Simulation summary

formula, functional, closest atomic contact across the interface [Å], interface dipole [eV]
Fm-3m Cu(111) on P-3m1 MgO2H2(0001), r2SCAN+rVV10, 2.20, 1.15